A top Al atom (originally bonded to 3 O and 3 F) carrying 1 DME (DME = 1,2-dimethoxyethane) on fluorinated (0001)-oriented alpha-phase Al2O3, fluorine areal density 15.3×10¹⁴ cm⁻² (1.37 nm² cell) was studied in r2SCAN+rVV10 (remark: a state may be metastable), where its Bader charge of the Al atom equals 2.63 e, its total Bader charge of the ligands equals 0.08 e, its outward displacement of the Al atom equals 1.61 Å, its length of the Al atom's shortest bond to the surface equals 1.70 Å and its number of the Al atom's remaining bonds to the surface equals 3.
Within r2SCAN+rVV10, a top Al atom (originally bonded to 4 F and 2 O) carrying 1 PMe3 on glassy AlOF (in a rebuilt form of the surface, 1.39 nm² cell) (remark: a state may be metastable; one site of one small amorphous model) is found to have a Bader charge of the Al atom of 2.56 e, a total Bader charge of the ligands of 0.14 e, an outward displacement of the Al atom of 0.05 Å, a length of the Al atom's shortest bond to the surface of 1.79 Å and a number of the Al atom's remaining bonds to the surface of 5.
A neutral Al atom on Ga's site in bare GaN(10-10) surface (1.32 nm² cell) was studied in r2SCAN+rVV10, where its Bader charge of the Al atom (in the top atomic layer) equals 2.43 e, its Bader charge of the Al atom (in the second atomic layer) equals 2.50 e, its Bader charge of the Al atom (in the third atomic layer) equals 2.49 e, its Bader charge of the Al atom (in the fourth atomic layer) equals 2.50 e and its Bader charge of the Al atom (in the sixth atomic layer) equals 2.50 e.
Within r2SCAN meta-GGA, Al on the Y site in bixbyite Y2O3 (on the 8a site with 6 O neighbours at a mean 2.28 Å) (remark: this charge state isn't settled; may be far off, from a poor partition) is found to have a Bader charge of the Al atom (defect charge -1) of 2.58 e.
Within DFT (PBEsol), Al on W's site in a stack of orthorhombic Hf0.5Zr0.5O2 between W(001) electrodes with 6.0 more O per nm² (in the electrode's outer plane at interface 1, at a site bonded to 2 O + 6 W, 7.5×10¹³ per cm²) (remark: one site in one model) is found to have a Bader charge of the Al atom of 2.08 e.
Within r2SCAN+rVV10, a top Al atom (originally bonded to 5 F) carrying 2 Me2amd (the surface has 2 F fewer; Me2amd = N,N'-dimethylacetamidinate) on α-AlF3(11-20) (1.39 nm² cell) is found to have a Bader charge of the Al atom of 2.62 e, a total Bader charge of the ligands of -1.56 e, an outward displacement of the Al atom of 0.22 Å, a length of the Al atom's shortest bond to the surface of 1.79 Å and a number of the Al atom's remaining bonds to the surface of 4.
Al on the Hf site in tetragonal HfO2 was studied in r2SCAN meta-GGA, where its Bader charge of the Al atom (defect charge +1) equals 2.59 e and its Bader charge of the Al atom (defect charge -1) equals 2.58 e.
the Al_Ti substitutional defect in the TiN(001)/m-HfO2(010)/TiN(001) heterostructure with 3.7 O/nm² in excess (in the electrode's outer plane at interface 1, at a site bonded to 5 N + 1 O, 9.4×10¹³ per cm²) was studied in LAK (remark: one site in one model), where its Bader charge of the Al atom equals 2.55 e.